DFT results

## As2Ba2In2P2Sr (Cm, No. 8)
PBEsol results
Voigt–Reuss–Hill shear modulus: 22.52 GPa
VRH Young's modulus: 57.37 GPa
Γ-point frequency of the computational cell's topmost phonon branch: 286.3 cm-1
mixing enthalpy with respect to C2/m Ba2SrIn2As4 and C2/m Ba2SrIn2P4: 3.929 meV per atom
Hill-averaged Poisson ratio: 0.274
aggregate compressional wave velocity V_P: 3.703 km/s

## BaO3 (Aea2)
SevenNet-0+D3(BJ) (machine-learned potential) results
Voigt–Reuss–Hill shear modulus: 13.02 GPa
VRH Young's modulus: 35.95 GPa
Hill-averaged Poisson ratio: 0.381
aggregate compressional wave velocity V_P: 3.871 km/s
polycrystalline shear wave velocity: 1.698 km/s
Θ_D (elastic): 221.8 K

## La2SiZn (Pmc21, No. 26)
MACE-MPA-0 (machine-learned potential) results
Voigt–Reuss–Hill shear modulus: 24.21 GPa
VRH Young's modulus: 61.77 GPa
Hill-averaged Poisson ratio: 0.276
aggregate compressional wave velocity V_P: 3.674 km/s
polycrystalline shear wave velocity: 2.044 km/s
Θ_D (elastic): 227.0 K

## Br3ClFr4 (Pm-3m, No. 221)
vdW-DF2 results
Voigt–Reuss–Hill shear modulus: 5.25 GPa
VRH Young's modulus: 13.83 GPa
elastic modulus C11: 31.26 GPa
elastic modulus C12: 3.19 GPa
elastic modulus C44: 2.33 GPa

## Po2Rb3Se2Ta (Fmm2, No. 42)
PET-MAD-S 1.6 (machine-learned potential) results
Voigt–Reuss–Hill shear modulus: 4.59 GPa
VRH Young's modulus: 12.38 GPa
Hill-averaged Poisson ratio: 0.349
aggregate compressional wave velocity V_P: 1.957 km/s
polycrystalline shear wave velocity: 0.943 km/s
Θ_D (elastic): 91.70 K

## Ga6InSb7 (I-4m2, No. 119)
PET-MAD-S 1.6 (machine-learned potential) results
Voigt–Reuss–Hill shear modulus: 26.74 GPa
VRH Young's modulus: 67.44 GPa
elastic modulus C11: 87.49 GPa
elastic modulus C12: 17.78 GPa
elastic modulus C13: 35.01 GPa
elastic modulus C33: 72.26 GPa

## NbRh2Pd (P4/mmm)
PET-OMAD-S (machine-learned potential) results
Voigt–Reuss–Hill shear modulus: 126.4 GPa
VRH Young's modulus: 323.0 GPa
elastic modulus C11: 366.7 GPa
elastic modulus C12: 178.5 GPa
elastic modulus C13: 178.7 GPa
elastic modulus C33: 380.6 GPa

## AlAs3In3Sb (Pm, No. 6)
PBEsol results
Voigt–Reuss–Hill shear modulus: 25.46 GPa
VRH Young's modulus: 66.03 GPa
Hill-averaged Poisson ratio: 0.297
estimated Vickers hardness (empirical correlation): 3.844 GPa
aggregate compressional wave velocity V_P: 4.084 km/s
polycrystalline shear wave velocity: 2.195 km/s